Calculated properties

Formula	Space group	Functional	Density of states within about 0.4 eV of the Fermi level [states/eV per atom]
cubic cesium lithium cadmium fluoride (Cs2LiCdF6)	Fm-3m	r²SCAN	0.965